Within PBEsol, PtZnSn2 in #164 (remark: doubtful: it includes the strain energy of another functional's geometry) is found to have a ΔEf of -0.28 eV/atom. ZrN in #194 was studied in PBEsol, where its ΔEf equals -1.92 eV/atom. In the lab, ZrN (Fm-3m) shows a formation enthalpy of -87 kcal/mol (298 K). In3P2As in #8 was studied in PBEsol, where its ΔEf equals -0.19 eV/atom. B2O3 in R-3c was studied in LDA (remark: doubtful: it includes the strain energy of another functional's geometry), where its ΔEf equals -2.62 eV/atom. As measured, B2O3 (phase not stated) has a formation enthalpy of -1273 kJ/mol (298 K). InTaO2S2 in #65 was studied in SevenNet-l3i5 (machine-learned potential), where its ΔEf equals -1.33 eV/atom. Li3AuH4O4 in #8 was studied in MACE-MPA-0+D3(BJ) (machine-learned potential), where its ΔEf equals -1.40 eV/atom. Ta3VO10 in Pm was studied in r²SCAN, where its ΔEf equals -2.93 eV/atom. Within PET-OMAD-S+D3(BJ) (machine-learned potential), Sn4Se7S in P3m1 (remark: doubtful: it relaxed to a cell whose proportions differ from the given one's by over 8%) is found to have a ΔEf of -0.40 eV/atom. Within LDA, Nb3S2O2 in #6 is found to have a ΔEf of -1.85 eV/atom. Ga5PAs2Sb2 in R3m was studied in PBEsol, where its ΔEf equals -0.20 eV/atom. Within PBE+D3(BJ), MgCd2ZnTe4 in I-4 is found to have a ΔEf of -0.40 eV/atom. Within PBEsol, MgHgSi2O6 in #146 is found to have a ΔEf of -2.26 eV/atom. Within r²SCAN, beta-quartz GeO2 is found to have a ΔEf of -1.68 eV/atom. Experimentally, GeO2 (phase not stated) has a formation enthalpy of -1.904 eV/atom (298 K). CsCl-type CeTe was studied in LDA, where its ΔEf equals -1.16 eV/atom. As measured, CeTe (Fm-3m) has a formation enthalpy of -336 kJ/mol (calorimetry). Within vdW-DF-cx, Hf2Ti3CN4 in #166 (remark: doubtful: it includes the strain energy of another functional's geometry) is found to have a ΔEf of -1.94 eV/atom. Ca3GeO in #74 was studied in LDA (remark: doubtful: it includes the strain energy of another functional's geometry), where its ΔEf equals -1.82 eV/atom. Within LDA, ordered MgSe0.75S0.25 in #221 is found to have a ΔEf of -1.28 eV/atom. IrNiSi2 in #26 was studied in PBE, where its ΔEf equals -0.60 eV/atom. YSc2N3 in C2/c was studied in PET-MAD-S 1.6 (machine-learned potential), where its ΔEf equals -2.09 eV/atom. A sheet of Ga2TeSe in P63mc (1 layer) was studied in LDA, where its ΔEf equals -0.39 eV/atom. Within PBEsol, HfTiTa2O8 in #139 is found to have a ΔEf of -2.91 eV/atom. Ta4Nb2CN2 in #5 was studied in PBE, where its ΔEf equals -0.83 eV/atom. Within PBE+rVV10L, Ge2Si3C3Sn2 in R3m (remark: doubtful: it includes the strain energy of another functional's geometry) is found to have a ΔEf of 0.50 eV/atom. CoNi3B2 in #42 was studied in PBEsol (remark: doubtful: it includes the strain energy of another functional's geometry), where its ΔEf equals -0.37 eV/atom. Within MACE-MPA-0 (machine-learned potential), CaPd2As2 in #139 is found to have a ΔEf of -0.75 eV/atom. Ti4SnGeO12 in C222 was studied in r²SCAN (remark: doubtful: it includes the strain energy of another functional's geometry), where its ΔEf equals -2.67 eV/atom. NbSe2 in #194 was studied in LDA (remark: doubtful: it includes the strain energy of another functional's geometry), where its ΔEf equals -0.88 eV/atom. AlSc2N3 in #12 was studied in PBE, where its ΔEf equals -1.56 eV/atom. Within r²SCAN, Sn3Se2Te in P-3m1 is found to have a ΔEf of -0.35 eV/atom. Within revPBE, BaSr2TiMoO8 in #160 (remark: doubtful: it includes the strain energy of another functional's geometry) is found to have a ΔEf of -2.65 eV/atom. Within PBE+D3(BJ), BiSbI6 in R3 is found to have a ΔEf of -0.74 eV/atom. Ru2CuAl in #31 was studied in PBE, where its ΔEf equals -0.10 eV/atom.